Computed values

Compound & Symmetry & System & Method & Electronic DOS in a window of about ±0.4 eV centered on the Fermi energy [states/eV per atom] \\
\hline
Ru-Cu-Al compound Ru$_{4}$Cu$_{3}$Al$_{7}$ & P4/mmm, #123 & Ga dopant on an Al site (Ga$_{Al}$) (site 3 of 4), 14.3% Ga-doped & HSE12s & 0.227 \\
A15 IrV$_{3}$ & Pm-3n, #223 & Ni dopant on an Ir site (Ni$_{Ir}$), 1 out of 8 & PBEsol & 0.876 \\
Sr-Al compound Sr$_{3}$Al$_{11}$ & Immm, #71 & neutral Al-site vacancy (V$_{Al}$) (6-fold site), supercell of 42 atoms & HSE06 & 0.328 \\
V-W-Mo compound VW$_{5}$Mo$_{6}$ & Immm, #71 & Re dopant on a Mo site (Re$_{Mo}$) (next to 2 V and 6 W), 1 out of 12 & r2SCAN & 0.461 \\
ordered InTe$_{0.5}$Se$_{0.5}$ & R-3m, #166 & - & PBEsol & 0.447 \\
In4Ga4SeSTe6 & Pm, monoclinic & - & OFR2 & 0.391 \\
Mg-Zn-Ga compound MgZnGa & C2/m, #12 & - & LDA & 0.306 \\
SrLaIr & P3m1 & Ce substituting for La, 1 in 9 & mBEEF & 0.923 \\